{"compound": "fluorinated bixbyite Y₂O₃(111) at a bridging F coverage of 3.1 nm⁻²", "system": "surface Y atom (bonded to 5 O, and to Cl of the adsorbate; 1.4 Å below the adsorbate-free surface's top heavy atom) beside reacted MoO2Cl2 (split into ClMoO2 (on O and Y) and Cl (on Y)), 0.52 nm⁻² coverage", "method": "r2SCAN ΔSCF on r2SCAN+rVV10 geometries", "remark": "its lab check passed, but had no case like this; other products may be lower; less sure for a transition metal in a compound", "Y 3d5/2 relative binding energy (substrate line set to zero) [eV]": 0.47, "initial-state component of the Y 3d5/2 binding energy shift with respect to the substrate line [eV]": 0.47, "relaxation contribution to the Y 3d5/2 chemical shift with respect to the substrate peak [eV]": 0.00}